DFT results

## ordered HgTe<sub>0.25</sub>Se<sub>0.75</sub> (P-43m, cubic)
PBE+D3(BJ) results
alloy formation enthalpy from the F-43m parent compounds HgTe and HgSe: 7.105 meV per atom